HSE06 at r²SCAN's lattice gives Cl on C's site in 4H-SiC (space group P63mc) (4H polytype, charge -1, Cs symmetry) an average Cl–Si bond length over 2 bonds to the defect Cl of 2.198 angstrom. PBEsol at r²SCAN's lattice predicts that interstitial Cl (Cl_i) in Si-I (charge state +1, C2 symmetry) (remark: further local modes may be missing) has a Cl–Si separation averaged over 2 neighbours of the defect's chlorine atom (64-site supercell, single-k-point sampling) of 2.166 angstrom.